Calculated properties

HfO2 layer on the (0001) surface of GaN, Hf atom (bonded to 4 O at 2.07 to 2.12 Å and 3 N at 2.42 to 2.61 Å; 2.6 Å from the defect's centre; 0.8 Å into the amorphous HfO2 from the interface at the N face (000-1) of GaN) at an N dangling bond (backed by three Ga) (charge -1; 0.9 Å into the GaN from the interface at the N face (000-1) of GaN) in a stack; HSE06 (remark: one small model of the interface); ground-state Hf partial charge from intrinsic atomic orbitals 1.59 e
amorphous HfO2 film on a monolayer of WS2, Hf atom (bonded to 5 O at 1.91 to 2.18 Å and 1 Cl at 2.74 Å; bonded to the added Cl; 2.3 Å into the amorphous HfO2 from the interface) at an O dangling bond (backed by two Hf) with Cl in place of the O (charge 0; 1.0 Å into the amorphous HfO2 from the interface) in a stack; HSE06 on HSE06+D3(BJ) geometries (remark: one small model of the interface); ground-state Hf partial charge from intrinsic atomic orbitals 1.50 e